Within r²SCAN, the (001) face of Ti5Pd25Te8 (I4/m) is found to have a r2SCAN-calculated energy of nondissociative adsorption of H2S of -0.17 eV.
The (001) face of MnPd3Zn2 (P2/m) was studied in r²SCAN, where its r2SCAN-calculated energy of nondissociative adsorption of H2S equals -0.34 eV.
Within r²SCAN, the (100) face of Pt3Bi2Sb (Cmcm) is found to have a r2SCAN-calculated energy of nondissociative adsorption of H2S of -0.33 eV.
The (010) face of ScNiB3 (Cmcm) was studied in r²SCAN, where its r2SCAN-calculated energy of nondissociative adsorption of H2S equals -0.81 eV.